Crystal; Case; Theory; Remark; Result
reaction HfCp2* + H* → Hf(Cp)* + CpH* on Hf/N-terminated HfN(100); -; r2SCAN+rVV10//rev-vdW-DF2; "the same calculation in rev-vdW-DF2 missed its lab check; only an estimate, as no saddle converged"; barrier height from the separately adsorbed reactants 3.02 eV
step in which adsorbed Al(CH3)3 and adsorbed RuF5 react to give adsorbed Al(CH3)3F and adsorbed RuF4 on Al/Ru-terminated RuAl(110); -; r2SCAN+rVV10//rev-vdW-DF2; "the same calculation in rev-vdW-DF2 missed its lab check; only an estimate, as no saddle converged; the slab's lower magnetic state isn't used"; barrier height from the separately adsorbed reactants 0.77 eV
the reaction CuCl* + H* → Cu* + HCl* on Al-terminated θ-CuAl2(001) precovered with 19.2 H per nm²; 1.46 nm² cell; RPBE//rev-vdW-DF2; "the surface itself rearranges; the layer rearranges into a higher form than its reference, and a lower one may exist"; "barrier height from the separately adsorbed reactants 2.26 eV; reverse activation barrier from the separately adsorbed products 1.46 eV"
surface step Rh(CH2CHCH2)* + H* → Rh* + CH3CHCH2* on the Rh(100) surface; -; RPBE//rev-vdW-DF2; "the saddle is only one stage's, and another may be higher; DFT didn't follow the whole path"; barrier height from the separately adsorbed reactants 0.56 eV
reaction Cu(hfac)(vtms)* + H* → Cu(vtms)* + Hhfac* on Al/Cu-terminated η2-CuAl(001) (axes b < c < a); Hhfac: hexafluoroacetylacetone (enol), hfac: hexafluoroacetylacetonate, vtms: vinyltrimethylsilane, SiC5H12; RPBE//rev-vdW-DF2; "the saddle is only one stage's, and another may be higher; DFT didn't follow the whole path"; barrier height from the separately adsorbed reactants 1.47 eV
reaction MoO2(acac)2* + O* → MoO2(CH3C(O)CHC(CH2)O)(acac)* + OH* on Mo(111); acac: acetylacetonate; r2SCAN+rVV10//rev-vdW-DF2; the same calculation in rev-vdW-DF2 missed its lab check; barrier height from the separately adsorbed reactants 0.79 eV
surface reaction MoO2Br2* + Si* → MoO2Br* + SiBr* on tetragonal MoSi2(110) with a mixed Mo/Si surface termination; -; rev-vdW-DF2; this method missed its lab check; barrier height from the separately adsorbed reactants 0.84 eV
the reaction Mo(NH)F4* + H* → Mo(NH)F3* + HF* on Mo/N-terminated β-Mo2N(001); -; r2SCAN+rVV10//rev-vdW-DF2; "the same calculation in rev-vdW-DF2 missed its lab check; only an estimate, as no saddle converged"; barrier height from the separately adsorbed reactants 2.15 eV
reaction H2* + Cl* → HCl* + H* on Al-terminated Al3Ta(110) precovered with 8.6 Cl per nm²; 1.4 nm² cell; rev-vdW-DF2; "this method missed its lab check on clean surfaces' barriers; the surface itself rearranges; an adsorbed state may be short-lived; the layer has a lower arrangement that the search missed; may include a further rebuilding of the surface"; barrier height from the separately adsorbed reactants 1.76 eV
the reaction Ti(N(CH3)2)2Cl2* + H* → Ti(N(CH3)2)2Cl* + HCl* on Si/Ti-terminated Ti5Si3(0001); -; RPBE//rev-vdW-DF2; "the program warned about an electronic state; the path's real top is probably higher; probably too high; only an estimate, as no saddle converged"; barrier height from the separately adsorbed reactants 2.62 eV
reaction Pt(CH3)3(Cp)* + H* → Pt(CH3)3* + CpH* on Si-terminated PtSi(011) (axes b < a < c) precovered with 2.5 H per nm²; 1.58 nm² cell; RPBE//rev-vdW-DF2; "the path may rise further; only an estimate, as no saddle converged"; barrier height from the separately adsorbed reactants 1.33 eV
the reaction Cu(hfac)(cod)* + O* → Cu(cyclo[CH2CH2CHCHCH2CHCHCH])(hfac)* + OH* on Cu(111); cod: 1,5-cyclooctadiene, hfac: hexafluoroacetylacetonate; rev-vdW-DF2; "this method missed its lab check; a lower minimum lies just before the saddle"; barrier height from the separately adsorbed reactants 0.60 eV